Calculations on gaseous InH(OEt) (name: ethoxohydridoindium) with binary-encounter-Bethe (BEB) theory on G0W0 levels//ωB97X-D3(BJ) (remark: this method missed its lab check) yield a peak value of the total electron ionisation cross-section Q_ion of 12.9 Å². Calculations on Zn on Ti's site in rutile TiO2 (P42/mnm) (net spin 0 μB at charge 0 and 1 μB at charge -1, in a metastable form at charge -1) with HISS (remark: one charge is never the lowest (negative U); depends on the cell's size; the host also self-traps holes; such values missed their lab check) yield a PL band width W(0 K) for hole capture by the -1 state of 0.66 eV. Calculations on the Ru(0001) surface step CH₃CH₂OH(a) → CH₃CH₂O(a) + H(a) (1.9 MeCp/nm² preadsorbed) (lateral cell area: 1.59 nm²) with harmonic transition-state theory on optB88-vdW//rev-vdW-DF2 (remark: the same calculation in rev-vdW-DF2 missed its lab check on clean surfaces' barriers; any barrier to entering the layer is left out) yield a decadic logarithm of the reactive sticking coefficient at 300 °C in the absence of blocking by the layer of -0.4. Calculations on N on O's site with added H near the interface of amorphous Al2O3 on amorphous InGaZnO4 (0.2 Å into the amorphous InGaZnO4 from interface 1) with TASK (remark: one site in one model; shallow levels aren't counted; the passivant doesn't stay bonded at the defect; includes a wider rearrangement of the stack; a more oxidized form may be more stable; its depth differs with its charge) yield a lowest-formation-energy charge state with the Fermi level at the valence band edge of amorphous InGaZnO₄ of 6 e and an equilibrium defect charge in the n-type limit, EF = EC of amorphous InGaZnO₄ of 0.00 e. Calculations on an In atom (neighbours O at 2.06, 2.07, 2.29 and 2.39 Å; H at 1.72 Å; nearest metal In at 3.17 Å; 1.72 Å from the defect) at an O vacancy holding two H (charge 0; as two H on metals; the missing O was bonded to 2 In and 1 Ga; nearest metals Ga at 1.9 Å, In at 2.0 Å, In at 2.1 Å, In at 3.4 Å and In at 3.8 Å) in indium gallium oxide (amorphous, 2 In per 1 Ga) with r²SCAN (remark: not checked against measurements; a learned potential made the glass; the structure isn't a minimum in HSE06; includes a lasting rearrangement of the glass; with the core hole its sign may differ) yield an In 1s binding energy shift in the initial-state approximation, relative to the In mean in the pristine film of -0.04 eV and an In 1s binding energy shift in the initial-state approximation, relative to the same atom without the defect of 0.32 eV. Calculations on a Zn atom (bonded to 4 O; 3.16 Å from the defect) at interstitial H (charge -1; as H on metal; nearest metals Zn at 1.7 Å, Zn at 1.7 Å, Zn at 3.2 Å, Ga at 3.3 Å and Ga at 3.3 Å) in gallium zinc oxide (amorphous, 1 Ga per 1 Zn) with r²SCAN (remark: not checked against measurements; a learned potential made the glass; usually not the lowest form at this charge; without the cell's charged background, about 0.2 eV higher per unit of positive charge; with the core hole its sign may differ) yield a Zn 1s binding energy shift in the initial-state approximation, relative to the Zn mean in the pristine film of -0.10 eV and a Zn 1s binding energy shift in the initial-state approximation, relative to the same atom without the defect of 0.02 eV. With r2SCAN+rVV10, we obtain for a single Fe adatom on monolayer 1T-SnS2 a shortest interatomic distance to S at the equilibrium adsorption site (lowest in energy) of 2.21 angstrom, an adsorption height at the most stable site, measured from the clean surface's topmost atom of 0.26 angstrom, a Bader charge in the most favourable adsorption site of 0.67 e and an absolute Hirshfeld spin moment of the adatom at its most stable site of 2.25 μB. Calculations on O hopping between interstitial positions in zirconium diboride (No. 191) with RPBE on rescaled r2SCAN geometries (remark: not checked against measurements) yield an energy barrier to diffusion parallel to the (001) plane uncorrected for zero-point vibrations of 1.01 eV and a ZPE-corrected (001) in-plane migration barrier (ZPE from r2SCAN) of 0.97 eV. Calculations on SiH₂Cl on NiSi₂(111) with Si termination and an Cl precoverage of 8.7 per nm² (lateral cell area: 1.15 nm²) with r2SCAN+rVV10//rev-vdW-DF2 (remark: the same calculation in rev-vdW-DF2 missed its lab check on clean surfaces; the surface itself rearranges; the layer rearranges into a higher form than its reference, and a lower one may exist) yield a reaction energy to form it from the gases SiH₄, HCl and H₂ of -0.10 eV and an adsorption energy relative to that on the clean surface (positive = destabilized) of 1.54 eV. With PBE0-D3(BJ)/SMD//B3LYP-D4 with no outer waters and a literature proton hydration energy, we obtain for the aqueous-phase conversion of [Te(HPO₄)(OH)₅]⁻ to [Te(PO₄)(OH)₅]²⁻ with release of H⁺ (ligand, in any protonation state: phosphate) (remark: the same calculation in ωB97M-V/SMD missed its lab check; the method's mean absolute error on like measurements is 4.1 log units) a −log₁₀ Ka (T = 25 °C) of 8.9. Calculations on the reaction [In(C₂H₄NO₂)₂(H₂O)₂]⁺ + C₂H₄NO₂⁻ ⇌ [In(C₂H₄NO₂)₃] + 2 H₂O in aqueous solution (ligand, in any protonation state: glycinate) with ωB97M-V/SMD//B3LYP-D4 with 12 explicit outer waters (remark: this method missed its lab check; the method's mean absolute error on like measurements is 2.5 log units) yield a log stability constant (log₁₀ K) at 25 °C of 7.1 and a standard Gibbs energy of reaction (ΔrG°) at 25 °C of -40.6 kJ/mol. Calculations on a 2-atom Nb cluster on monolayer MoTe2 (unreacted with the surface) with r2SCAN+rVV10 (remark: this method missed its lab check; rests on an intact structure that is metastable against reacting with the surface; the heaped form may be barely stable, or a saddle; the flat form isn't level) yield an E(heaped or upright) − E(flat-lying) of 0.77 eV.